Computed values

## amorphous WO3 with 4.1 OH per nm² (a model of tungsten's native oxide) versus methylated amorphous SiO2 (a model of SiOCH), with 2.8 Si-CH3 and 1.4 OH per nm², initial uptake of bis(ethylcyclopentadienyl)ruthenium after the inhibitor butylphosphonic acid (100 Pa; a full layer wherever it stays), precursor at 10 Pa
transition-state theory on rev-vdW-DF2//r2SCAN+rVV10 (no better than guessing on published processes) results
remark: this method missed its lab check on sticking probabilities; first steps on ideal surfaces, not a film's selectivity; one patch of a glass that a learned potential made; the slab may have a lower form; this approach missed its lab check on selectivity; uptake on oxidised W is rough
log₁₀(r(oxidised W)/r(SiOCH)), T = 150 °C: 6.5
log₁₀(r(oxidised W)/r(SiOCH)), T = 250 °C: 4.9
log₁₀(r(oxidised W)/r(SiOCH)), T = 350 °C: 4.0